First-principles data

- ordered GeS₀.₅Te₀.₅ (Cm), -2.25% biaxial strain in the (100) plane: LDA d_max from Ge to its first coordination shell 3.067 angstrom, strain component in the direction normal to (100) 2.483 %
- LiAgP₂S₆ (C2), -1% biaxial strain in the (010) plane: PBEsol (remark: doubtful) hole conductivity effective mass (directional harmonic mean) 0.942 mₑ
- Hf₂Cr₃CN₄ (R3̄m): SevenNet-l3i5 (machine-learned potential) compression modulus 285 GPa
- Ba₂Ni₇F₁₈ (P1̄): PBE+U largest single-site spin moment (m_max) 1.840 μB